Simulation summary

HSE06 gives the (11-20) IrB₃ surface (P-6m2) (film thickness 8.7 Å) a calculated electronic band gap of 0.0 eV. HSE03+SOC gives the (100) BaPt₂Al₂ surface (P4/nmm) (film thickness 8.9 Å) a calculated electronic band gap of 0.0 eV. HSE06 predicts that the (110) KNa₂Sb surface (Fm-3m) (film thickness 10.9 Å) has a calculated electronic band gap of 1.0 eV. Measurements on KNa2Sb (cubic, AlCu2Mn type, Fm-3m) find a band gap of 1.0 eV (p-type). r2SCAN gives the (10-10) MnCu₄In surface (P6₃mc) (film thickness 4.2 Å) a calculated electronic band gap of 0.0 eV. vdW-DF-C09 predicts that the (100) MgPb₄Se₅ surface (C2/m) (film thickness 18.3 Å) has a calculated electronic band gap of 0.9 eV. HSE06 gives RbNbI₅Cl (P1) a calculated electronic band gap of 1.3 eV. HSE06 predicts that the (11-20) rhombohedral polonium surface (film thickness 11.9 Å) has a calculated electronic band gap of 0.0 eV. In the lab, bulk Po (β, simple rhombohedral, R-3m) shows a band gap of 0 eV (metallic, no gap). HSEsol predicts that the (11-20) MgAs₂O₆ surface (P-31m) (film thickness 4.8 Å) has a calculated electronic band gap of 3.9 eV.